DFT results

Q: What does AM05 give for Pd8NiPt (Cmmm, no. 65) (remark: doubtful: it includes the strain energy of another functional's geometry)?
A: The mixing energy relative to Pd4Ni and Pd4Pt in the I4/mmm structure is -1.741 meV atom⁻¹.